An Os dopant on a Fe site in linzhiite (FeSi2) (1/8 substitution) was studied in DFT-PBEsol, where its DOS near EF (about ±0.4 eV) equals 0.400 states/eV per atom.
Within DFT-PBEsol, a (0001)-oriented hexagonal SrHg3 surface [No. 194] (5.1-Å-thick slab) is found to have a theoretical Eg of 0.0 eV.
Within DFT-PBEsol, rhombohedral Ca3CoMnO6 [No. 167] is found to have a formation energy per atom of -2.4 eV/atom.
A Cl dopant on a N site in cubic InN [No. 216] (1/16 substitution) was studied in r2SCAN+D3(BJ)-ATM (remark: doubtful: the moment doesn't fit the electron count, so bands are partly filled on this k-mesh), where its theoretical highest occupied to lowest unoccupied eigenvalue gap equals 0.000 eV.
Within DFT-r2SCAN, a (11-20)-oriented rhombohedral Hg2Zn3SeTe4 surface [No. 160] (4.4-Å-thick slab) is found to have a conduction band minimum below the vacuum level of 3.5 eV.
Within DFT-r2SCAN, Al substituting for Si in MgInSiN3 [Cc] (1 in 8) is found to have a substitutional energy of 2.1 eV.
orthorhombic Ga3AlP2Sb2 [No. 35] was studied in LAK, where its theoretical largest energy gap near the Fermi level equals 0.856 eV and its theoretical highest occupied to lowest unoccupied eigenvalue gap equals 0.856 eV.
a (010)-oriented monoclinic Ba2SrTaO6 surface [No. 12] (12.1-Å-thick slab) was studied in DFT-HSE06, where its electron work function equals 5.8 eV.
The (010) surface of Sc2Au6In [C2/m] (15.0 Å film) was studied in DFT-PBEsol, where its theoretical Eg equals 0.0 eV.
Within SevenNet-0 (machine-learned potential), orthorhombic K2Ni4Te3Se [No. 38] is found to have a Debye temperature from elastic wave velocities of 133.7 K.
Within DFT-PBEsol, a neutral Pt monovacancy (5-fold site) in tetragonal Zr2Pt3NiSi4 [No. 115] (pure-element reservoirs, 40-atom supercell) is found to have an energy of formation of 3.3 eV.
Within PBEsol+DMFT, a (010)-oriented monoclinic Cu3O2F2 surface [No. 14] (6.0-Å-thick slab) is found to have a maximum long-time d-shell magnetic moment in the paramagnetic phase of 0.910 μ_B and a max. instantaneous d moment of 0.962 μ_B.